Simulation summary

r2SCAN+U gives gallium chromium oxide (GaCrO₃) in R32 a compression modulus of 236 GPa.